First-principles data

At the HSE06+D3 level, Br6Li2Te in R-3, #148 shows a density of 4.029 g/cm³, a mean distance to the nearest neighbour of 2.710 Å, a lattice constant a of 6.763 Å, a lattice constant c of 19.38 Å and a mean distance from Li to its 6 nearest neighbours of 2.736 Å. At the EAM (force field) level, TaTi5 in P-62m, #189 (remark: doubtful: the cell is unstable against strain in DFT) shows a shear modulus (Hill average) of 31.73 GPa, a Young's modulus (Hill average) of 86.82 GPa, an elastic constant C11 of 145.4 GPa, an elastic constant C12 of 103.9 GPa, an elastic constant C13 of 69.77 GPa and an elastic constant C33 of 211.2 GPa. According to DFT (PBEsol), BaPdAu2 in R-3m (remark: doubtful) has a phonon-limited resistivity at 300 K of 17 μΩ cm. According to HISS, NbAu in P4/mmm has a density of states within about 0.4 eV of the Fermi level of 0.525 states/eV per atom. According to DFT (r2SCAN), Ba2HfS4 in I4/mmm, #139 (-1.5% biaxial strain in the (001) plane) has a lowest optical phonon at the zone centre (negative if imaginary) of 62.48 cm⁻¹. According to HLE17, TePBr in P3m1 has a hole mass (harmonic mean over directions) of 0.807 m_e. According to PET-OMAD-S (machine-learned potential), Cd3MgSeTe3 in R3m, #160 (remark: without LO-TO splitting) has a highest zone-center phonon frequency of 264 cm-1. At the hybrid DFT (HSE06) level, HfIr6Ti in Fm-3m, #225 shows a density of states within about 0.4 eV of the Fermi level of 0.532 states/eV per atom, a shear modulus (Hill average) of 202.8 GPa, a Young's modulus (Hill average) of 502.4 GPa, a highest zone-centre vibration of the computed cell of 222.8 cm⁻¹, an energy of mixing from TiIr3 and HfIr3 in the Pm-3m structure of 19.41 meV/atom and a Poisson's ratio (Hill average) of 0.238.